First-principles data

compound  theory  remark  thermochemical threshold at 0 K [eV]
the gas-phase dissociative electron attachment e⁻ + SnCl3(OSiH3) → SnCl3⁻ + SiH3O  PBE0-D3(BJ)//ωB97X-D3(BJ)  not checked against measurements  -0.40